Computed values

Task: estimate the transition-state theory on r²SCAN+rVV10 with PBEsol's prefactor result for an adsorbed Ti monomer at a type-B step (triangular microfacet) on Ru(0001) (remark: this method missed its lab check on barriers; the program warned about an electronic state; the slab's magnetism may be an artefact).
Answer: hop frequency per pathway for crossing the descending step at 25 °C 0.011 s⁻¹, hop frequency per pathway for crossing the descending step at 100 °C 8.6 s⁻¹, hop frequency per pathway for crossing the descending step at 250 °C 18000 s⁻¹ and hop frequency per pathway for crossing the descending step at 400 °C 1.3e+06 s⁻¹

Q: What does transition-state theory on PBEsol give for an adsorbed Cr monomer at a type-B step (triangular microfacet) on Pt(111) (remark: the same calculation in r2SCAN+rVV10 missed its lab check on barriers)?
A: The hop frequency per pathway for crossing the descending step at 25 °C is 11000 s⁻¹, the hop frequency per pathway for crossing the descending step at 100 °C is 530000 s⁻¹, the hop frequency per pathway for crossing the descending step at 250 °C is 4.4e+07 s⁻¹ and the hop frequency per pathway for crossing the descending step at 400 °C is 5e+08 s⁻¹.

Task: estimate the transition-state theory on r²SCAN+rVV10 result for a single Sb adatom at an A step (with a square microfacet) of Zn(0001) (remark: this method missed its lab check on barriers; only a scale, as the barrier is under 3 kT).
Answer: hop frequency per pathway for crossing the descending step at 100 °C 1.4e+11 s⁻¹, hop frequency per pathway for crossing the descending step at 250 °C 3.1e+11 s⁻¹ and hop frequency per pathway for crossing the descending step at 400 °C 4.8e+11 s⁻¹

Task: estimate the transition-state theory on PBEsol with r²SCAN+rVV10's prefactor result for a single chromium adatom at a close-packed step of Ag(100) (remark: the same calculation in r2SCAN+rVV10 missed its lab check on barriers).
Answer: hop frequency per pathway for crossing the descending step at 25 °C 0.28 s⁻¹, hop frequency per pathway for crossing the descending step at 100 °C 120 s⁻¹, hop frequency per pathway for crossing the descending step at 250 °C 120000 s⁻¹ and hop frequency per pathway for crossing the descending step at 400 °C 5.8e+06 s⁻¹

Q: What does transition-state theory on r²SCAN+rVV10 with RPBE's prefactor give for a single Zr adatom at a close-packed step of Ni(100) (remark: this method missed its lab check on barriers; the adatom is metastable, as it's lower once it enters or rearranges the surface)?
A: The hop frequency per pathway for crossing the descending step at 25 °C is 1.6e-10 s⁻¹, the hop frequency per pathway for crossing the descending step at 100 °C is 4.4e-06 s⁻¹, the hop frequency per pathway for crossing the descending step at 250 °C is 0.50 s⁻¹ and the hop frequency per pathway for crossing the descending step at 400 °C is 320 s⁻¹.

Q: What does transition-state theory on PBEsol with r²SCAN+rVV10's prefactor give for an adsorbed Au monomer at a type-B step (triangular microfacet) on Al(111) (remark: the same calculation in r2SCAN+rVV10 missed its lab check on barriers)?
A: The hop frequency per pathway for crossing the descending step at 25 °C is 8.3e+06 s⁻¹, the hop frequency per pathway for crossing the descending step at 100 °C is 9.7e+07 s⁻¹, the hop frequency per pathway for crossing the descending step at 250 °C is 1.6e+09 s⁻¹ and the hop frequency per pathway for crossing the descending step at 400 °C is 7.5e+09 s⁻¹.

Q: What does transition-state theory on RPBE with r²SCAN+rVV10's prefactor give for a single niobium adatom at a close-packed step of W(110) (remark: the same calculation in r2SCAN+rVV10 missed its lab check on barriers)?
A: The hop frequency per pathway for crossing the descending step at 25 °C is 6.8e-19 s⁻¹, the hop frequency per pathway for crossing the descending step at 100 °C is 9.8e-13 s⁻¹, the hop frequency per pathway for crossing the descending step at 250 °C is 1e-05 s⁻¹ and the hop frequency per pathway for crossing the descending step at 400 °C is 0.079 s⁻¹.

Task: estimate the transition-state theory on RPBE with r²SCAN+rVV10's prefactor result for an adsorbed Pt monomer at a type-B step (triangular microfacet) on Mg(0001) (remark: the same calculation in r2SCAN+rVV10 missed its lab check on barriers; the adatom is metastable, as it's lower once it enters or rearranges the surface).
Answer: hop frequency per pathway for crossing the descending step at 25 °C 54 s⁻¹, hop frequency per pathway for crossing the descending step at 100 °C 6900 s⁻¹, hop frequency per pathway for crossing the descending step at 250 °C 1.7e+06 s⁻¹ and hop frequency per pathway for crossing the descending step at 400 °C 3.7e+07 s⁻¹

Task: estimate the transition-state theory on RPBE with r²SCAN+rVV10's prefactor result for an adsorbed Mg monomer at a type-B step (triangular microfacet) on Ir(111) (remark: the same calculation in r2SCAN+rVV10 missed its lab check on barriers).
Answer: hop frequency per pathway for crossing the descending step at 25 °C 3.4e+06 s⁻¹, hop frequency per pathway for crossing the descending step at 100 °C 5.5e+07 s⁻¹, hop frequency per pathway for crossing the descending step at 250 °C 1.3e+09 s⁻¹ and hop frequency per pathway for crossing the descending step at 400 °C 7.5e+09 s⁻¹

Task: estimate the transition-state theory on r²SCAN+rVV10 with PBEsol's prefactor result for an adsorbed Co monomer at a type-B step (triangular microfacet) on Pd(111) (remark: this method missed its lab check on barriers; the adatom is metastable, as it's lower once it enters or rearranges the surface; the slab's magnetism may be an artefact).
Answer: hop frequency per pathway for crossing the descending step at 25 °C 9.1 s⁻¹, hop frequency per pathway for crossing the descending step at 100 °C 1900 s⁻¹, hop frequency per pathway for crossing the descending step at 250 °C 810000 s⁻¹ and hop frequency per pathway for crossing the descending step at 400 °C 2.4e+07 s⁻¹

Q: What does transition-state theory on r²SCAN+rVV10 give for a single Ni adatom at an A step (with a square microfacet) of Os(0001) (remark: this method missed its lab check on barriers)?
A: The hop frequency per pathway for crossing the descending step at 25 °C is 2000 s⁻¹, the hop frequency per pathway for crossing the descending step at 100 °C is 150000 s⁻¹, the hop frequency per pathway for crossing the descending step at 250 °C is 2e+07 s⁻¹ and the hop frequency per pathway for crossing the descending step at 400 °C is 3e+08 s⁻¹.

Task: estimate the transition-state theory on RPBE with r²SCAN+rVV10's prefactor result for an adsorbed Au monomer at a type-B step (triangular microfacet) on Re(0001) (remark: the same calculation in r2SCAN+rVV10 missed its lab check on barriers; only a scale, as the barrier is under 3 kT).
Answer: hop frequency per pathway for crossing the descending step at 400 °C 5.5e+10 s⁻¹

Q: What does transition-state theory on r²SCAN+rVV10 with RPBE's prefactor give for a single Pt adatom at an A step (with a square microfacet) of Co(0001) (remark: this method missed its lab check on barriers)?
A: The hop frequency per pathway for crossing the descending step at 25 °C is 0.013 s⁻¹, the hop frequency per pathway for crossing the descending step at 100 °C is 9.2 s⁻¹, the hop frequency per pathway for crossing the descending step at 250 °C is 16000 s⁻¹ and the hop frequency per pathway for crossing the descending step at 400 °C is 970000 s⁻¹.

Task: estimate the transition-state theory on r²SCAN+rVV10 result for a single iron adatom at a close-packed step of Cu(100) (remark: this method missed its lab check on barriers).
Answer: hop frequency per pathway for crossing the descending step at 25 °C 0.00045 s⁻¹, hop frequency per pathway for crossing the descending step at 100 °C 0.75 s⁻¹, hop frequency per pathway for crossing the descending step at 250 °C 3500 s⁻¹ and hop frequency per pathway for crossing the descending step at 400 °C 380000 s⁻¹